{"compound": "NaAgZrSe3", "space_group": "P21/m", "method": "r²SCAN shifted to the HSE06 gap", "computed onset above band gap [eV]": 0.58, "onset of direct absorption at 10 per μm [eV]": 2.15, "direct absorption at 589 nm [per μm]": 9.1, "efficiency of an ideal solar cell 0.5 μm thick by direct absorption [%]": 18.4}